Simulation summary

* YZn2MoO6 (P42/n): r²SCAN (remark: the magnetic order is undecided) largest atomic moment 0.51 μB, magnetisation 0.11 T, lead of parallel spins over the best other order 0.0 meV per magnetic atom
* PdMn3 (100) (Immm): r²SCAN surface energy 1.70 J/m²
* Ag2Ge2RuS5 (P2_1/c): r2SCAN+rVV10 volume 19.8 Å³ per atom
* Pb3O2 (Pbcm): r2SCAN+rVV10 formation energy -1.00 eV per atom
* manganous bromide (P-3m1): r2SCAN+U+rVV10 largest atomic moment 4.56 μB, magnetisation 0.57 T, lead of parallel spins over the best other order -10 meV per magnetic atom; vs lab value: MnBr2 (trigonal, P-3m1): ordered moment = 5 μB (for Mn, 1.35 K)
* TcTiMn2O6 (Pc): r2SCAN+U calculated least direct gap 1.49 eV
* GeO2 (I41/amd), (101) surface: r²SCAN ionization energy 8.27 eV
* MnCoYO5 (P4/mmm): r2SCAN+U formation energy -2.12 eV per atom
* NdCaNaF6 (10-10) (P3): r²SCAN (remark: may be polar) surface energy 0.80 J/m²
* Sc3S4 (C2/m): r²SCAN volume 20.1 Å³ per atom
* MoMn2O5 (001) (I4_1/amd): r2SCAN+U (remark: may be polar) surface energy 1.06 J/m²
* Li3Cu3Ni2O8 (R-3m): r2SCAN+U volume 8.8 Å³ per atom
* Ni5TiGe (P-1): r²SCAN magnetic moment 0.00 μB per atom
* NbAlBe2N4 (I-42m): r2SCAN+rVV10 shear modulus 95 GPa, Young's modulus 245 GPa
* CuTe2Cl (P2_1/c): r²SCAN calculated band gap 0.72 eV; vs lab value: optical gap = 1.2 eV (single crystal, 298 K, spectral reflectance)
* Sn2ZnCa (P4/mmm): r²SCAN volume 26.5 Å³ per atom
* Ti2Au2O5 (P-1), NM calculation: r2SCAN+U calculated band gap 1.09 eV
* magnesium carbodiimide (R-3m): derived from DFT (r2SCAN) band gap of the r2SCAN run from which G0W0 starts 4.29 eV
* Na8CeZr3O12 (C2): HSE volume 12.9 Å³ per atom
* TbRuO4 (P21/c): r²SCAN density 7.45 g/cm³, energy above competing phases -35 meV/atom
* NiCo3FeY (P-6m2): r²SCAN density 7.55 g/cm³, energy above competing phases 123 meV/atom, cohesive energy 4.69 eV/atom, states at Fermi level 0.97 per eV per atom
* Sn2Au2O3 (P-1): r2SCAN+rVV10 formation energy -1.23 eV per atom
* Sn3Ge5 (P-1): r²SCAN calculated band gap 0.00 eV
* AuRh5C4 (P-1): r²SCAN (remark: the magnetic order is undecided) largest atomic moment 0.70 μB, magnetisation 0.05 T, size of the spin polarisation at Fermi level 1 %, lead of parallel spins over the best other order 0.0 meV per magnetic atom